Simulation summary

Q: What does rev-vdW-DF2 give for an ordered monolayer of the carboxylic acid C7HF5O2 (R-COOH → RCOO* + ½ H2, R = pentafluorophenyl) on bare Cu(100) (remark: not checked against measurements; a small difference, which magnifies errors)?
A: The ΔE_rxn per additional molecule for a coverage change from 2.63 to 3.16 nm⁻² (exothermic if negative) is -1.5 eV and the ΔE_rxn per additional molecule for a coverage change from 3.16 to 3.94 nm⁻² (exothermic if negative) is -1.5 eV.